Calculations on interstitial P in zinc-blende ZnS (F-43m) (in the growth that favours it most, with chemical potentials relative to the elements of 0 eV for P) with r2SCAN with HSE06 band edges (remark: a lower state may be missing; an unsure finite-size correction; not checked against measurements) yield a charge-state +3 formation energy (EF at the VB maximum) of 1.42 eV. Calculations on Sc replacing C in 4H-carborundum (4H, h-site C, charge +3, 2 unpaired electrons, Sc off-site, interstitial-plus-vacancy-like, no free-carrier scattering, direction-averaged) with r2SCAN + T-matrix and Boltzmann transport (remark: this method missed its lab check on dopants that give free carriers; the defect's scattering is probably a little low; leaves out scattering by the defect's spin or reorientation) yield a κL at room temperature with 1 × 10¹⁷ defects/cm³ of 425 W/mK, a κ_lat(300 K) at a defect concentration of 1×10¹⁸ cm⁻³ of 398 W/mK, a lattice thermal conductivity κl (300 K, 1e19 defects/cm³) of 292 W/mK and a lattice thermal conductivity at room temperature for a defect concentration of 1 × 10²⁰ cm⁻³ of 141 W/mK.